{"formula": "monoclinic HfZrO4", "sg": "#7", "case": "oxygen divacancy, polar orthorhombic phase, Hf and Zr in alternate (001) planes, charge +1, spin 1/2, on the O site with 1 Hf and 2 Zr at a mean 2.11 Å and the O site with 2 Hf and 2 Zr at a mean 2.19 Å, about C1 symmetry, nucleus: Zr with 6 O at 2.10 to 2.21 Å, with the most spin", "xc": "DD-PBE0 on HSE06 geometries", "remark": "the isotropic part lacks core polarization", "axial hyperfine parameter b of ⁹¹Zr (defined by A∥ = a + 2b) [MHz]": -14.3}
{"formula": "m-ZrO2", "case": "oxygen self-interstitial neighboring a hydrogen interstitial defect, charge 0, spin 1/2, about C1 symmetry, nucleus: Zr with 8 O at 2.06 to 2.31 Å, 2.2 Å from the atom with the most spin", "xc": "r²SCAN on HSE06 geometries", "remark": "this charge is never the stable one; the isotropic part lacks core polarization; in a test radical the isotropic part was over 25% off the all-electron value", "axial hyperfine parameter b of ⁹¹Zr (defined by A∥ = a + 2b) [MHz]": 0.73}